Simulation summary

With r2SCAN+U, we obtain for cubic Co4B6O13 (space group I-43m) (temp. 600 K) a median heat-carrier speed of 4.4 km/s.

With r2SCAN meta-GGA, we obtain for kieserite-type MgSeO4·H2O (temp. 300 K) a median heat-carrier speed in the most thermally conductive direction of 2.1 km/s and a median heat-carrier lifetime in the most thermally conductive direction of 6.8 ps.

Calculations on P2O5 (space group Fdd2) (at 300 K) with r2SCAN meta-GGA yield a median group velocity vg of the heat carriers in the most thermally resistive direction of 1.8 km/s.

With r2SCAN meta-GGA, we obtain for rhombohedral Sr2BN2Br (space group R-3m) (temp. 300 K) a median heat-carrier speed in the most thermally conductive direction of 1.6 km/s and a median heat-carrier lifetime in the most thermally conductive direction of 9.2 ps.

With r2SCAN meta-GGA, we obtain for orthorhombic KBeP3O9 (space group P212121) (temp. 300 K) a median heat-carrier speed of 1.9 km/s.

With r2SCAN+rVV10, we obtain for triclinic AuSO4 (gold(II) sulfate) (space group P-1) (temp. 300 K) a median heat-carrier speed in the most thermally conductive direction of 1.5 km/s and a median heat-carrier lifetime in the most thermally conductive direction of 7.1 ps.